Simulation summary

Calculations on an Al atom (bonded to C, and to 3 Cu of the surface) of intact adsorbed AlMe on bare (111)-oriented copper surface (at a coverage of 1.14/nm²) with RPBE ΔSCF on r²SCAN+rVV10 geometries (remark: its lab check passed, but had no case like this; its calibration, in a metal, may not carry over) yield an Al 2p3/2 binding energy (referenced to the Fermi level, calibrated to one measured line) of 72.79 eV.
With PBEsol ΔSCF on r²SCAN+rVV10 geometries, we obtain for a surface Al atom (bonded to 3 N, and to O of the adsorbate; 1.8 Å below the adsorbate-free surface's top heavy atom; one of 2 alike) beside intact adsorbed MoO2Cl2 on AlN(0001), with three F for every four top Al atoms (coverage 1.00 per nm²) (remark: its lab check passed, but had no case like this; the slab has an unscreened polarization field; the slab's own field lowers the top's lines by roughly 0.55 eV against the substrate's; its calibration, in a metal, may not carry over; a bond of the surface opens) a binding energy Eb of the aluminum 2p3/2 level with respect to the vacuum level of the surface without adsorbates (calibrated to one measured line) of 80.04 eV.
With PBEsol ΔSCF on r²SCAN+rVV10 geometries, we obtain for a surface Al atom (bonded to 8 Al, and to Sn of the adsorbate; 0.1 Å above the adsorbate-free surface's top heavy atom; one of 2 alike) beside reacted Sn(NMe2)4 (split into C6H18N3Sn (on Al) and C2H6N (on Al)) on bare (111)-oriented aluminum surface (at a coverage of 0.91/nm²) (remark: its lab check passed, but had no case like this; other products may be lower) an Al 2p3/2 binding energy (referenced to the Fermi level, calibrated to one measured line) of 72.59 eV and an Al 2p3/2 CLS relative to the substrate component of -0.05 eV.
With HSE06 ΔSCF on r²SCAN+rVV10 geometries, we obtain for a surface Al atom (bonded to 5 O, and to N of the adsorbate; 1.6 Å below the adsorbate-free surface's top heavy atom) beside intact adsorbed aniline on hydroxylated α-Al2O3(1-102), with 4.1 terminal OH and 4.1 bridging OH per nm² (coverage 0.82 per nm²) (remark: its calibration, in a metal, may not carry over) a binding energy Eb of the aluminum 2p3/2 level with respect to the vacuum level of the surface without adsorbates (calibrated to one measured line) of 78.95 eV.